Computed values

| Formula | Case | Theory | Remark | Hf 4f7/2 BE shift from the substrate signal [eV] |
|---|---|---|---|---|
| monoclinic HfO2(001) after amination, with bridge-bonded NH2 at 3.8 nm⁻² and bridge-bonded OH at 3.8 nm⁻² | surface Hf atom (bonded to 6 O, and to O of the adsorbate; 1.6 Å below the adsorbate-free surface's top heavy atom) beside reacted acetylacetone (enol) (split into C5H7O2 (on Hf) and H (on N)), coverage 0.95 per nm² | HSE06 ΔSCF on r2SCAN+rVV10 geometries | its lab check passed, but had no case like this; the surface is metastable, as it has a lower form; other products may be lower; less sure for a transition metal in a compound | 0.09 |